First-principles data

PBE predicts that cubic diamond (C) has a hole mass (harmonic mean over directions) of 0.346 m_e. When C (Fd-3m) is measured, the hole mass is 1.1 m_e (diamond, single crystal, effective mass from Hall data, natural p-type, Hall measurements).

PW91 gives zinc-blende InP [F-43m] a hole mass (harmonic mean over directions) of 0.122 m_e. Measurements on it find a hole mass of 0.64 m_e (weighted average).

r2SCAN predicts that the beryllium zinc selenide BeZnSe2 [R3m, #160] has a hole mass (harmonic mean over directions) of 0.364 m_e.

PBE+D3 predicts that 2H-SnS2 [P-3m1, #164] (+1% biaxial strain in the (0001) plane) has a hole mass (harmonic mean over directions) of 0.407 m_e, an energy relative to the unstrained cell of 1.962 meV/atom and a mean in-plane stress, positive in tension of 1.330 GPa.

vdW-DF2 gives the potassium cadmium chloride K2CdCl4 [I4/mmm, #139] a hole mass (harmonic mean over directions) of 2.323 m_e, a shear modulus (Hill average) of 7.19 GPa, a Young's modulus (Hill average) of 19.45 GPa, an elastic constant C11 of 40.39 GPa and an elastic constant C12 of 8.86 GPa.

PBEsol+D3 gives Al3PAs2 [I-4m2, #119] a hole mass (harmonic mean over directions) of 0.265 m_e.

PBE gives beta-SiC (+2% uniaxial strain along [001]) (remark: doubtful) a hole mass (harmonic mean over directions) of 0.486 m_e. In experiments on unstrained SiC (3C, F-43m), the hole mass is 0.45 m_e.

GLLB-SC gives the scandium aluminum nitride ScAl2N3 [P3m1, #156] (+2% uniaxial strain along [0001]) a hole mass (harmonic mean over directions) of 1.024 m_e.

PBEsol gives otavite (CdCO3) [R-3c] a hole mass (harmonic mean over directions) of 1.641 m_e.

revPBE predicts that GaBNP [P3m1, #156] has a hole mass (harmonic mean over directions) of 0.396 m_e.

r²SCAN+D4 predicts that antifluorite Rb2Se (remark: doubtful) has a hole mass (harmonic mean over directions) of 2.648 m_e.

PBEsol predicts that TiSiC2 [P-4m2] (remark: doubtful: the gap is so narrow that the bands may be inverted) has a hole mass (harmonic mean over directions) of 0.745 m_e.

PBEsol gives AlInPAs [Pmm2, #25] (-1.5% biaxial strain in the (001) plane) a hole mass (harmonic mean over directions) of 0.179 m_e, a shear modulus (Hill average) of 34.87 GPa, a Young's modulus (Hill average) of 90.50 GPa, an energy relative to the unstrained cell of 3.477 meV/atom and a mean in-plane stress, positive in tension of -1.534 GPa.

LDA gives In3P2As [I-4m2] (remark: doubtful: the gap is so narrow that the bands may be inverted) a hole mass (harmonic mean over directions) of 0.055 m_e.

LAK predicts that TiSiO4 [F-43m] (remark: doubtful) has a hole mass (harmonic mean over directions) of 1.653 m_e.

PBE predicts that layered CoLiO2 (at 15 GPa) (remark: doubtful) has a hole mass (harmonic mean over directions) of 3.229 m_e.